Computed values

Calculations on a neutral tantalum antisite on the niobium site (TaNb) in Hf$_{2}$TaNbN$_{4}$ [P3m1, #156] (32-atom simulation cell, with respect to the elemental phases) with GGA-PBEsol yield a formation enthalpy of 0.13 eV.

Calculations on caesium germanium iodide [P4/mbm, #127] with revPBE+D3(BJ) yield a ΔE$_{f}$ of -1.35 eV/atom.

Calculations on SnSi$_{2}$O$_{6}$ [C2, #5] with PBE+D3 yield a mean atomic volume of 13.7 Å3/atom.

Calculations on a (110) film of CdTe (about 12 Å thick, with Se for the outermost Te) with PBEsol+D3(BJ) yield an IP of 5.48 eV.

Calculations on chalcopyrite CdGeAs2 [I-42d] with r2SCAN meta-GGA yield an a of 5.984 Å and a cell length c of 11.31 Å. As measured, CdGeAs2 (I-42d) has a = 5.943, c = 11.217 Å (chalcopyrite, 298 K).

With MACE-MPA-0 (machine-learned potential), we obtain for substitutional cobalt (CoOs) in hcp osmium (1 of 36 replaced) an energy of substitution of 0.39 eV.

Calculations on an atomically thin sheet of CuSnO$_{2}$ [P4mm, #99] (number of layers: 2) with GGA-PBEsol (remark: doubtful) yield a work function Φ of 4.92 eV.

Calculations on AgCu2Al3 [P2/m] with PET-OMAD-S (machine-learned potential) yield a ΔE$_{f}$ of -0.12 eV/atom.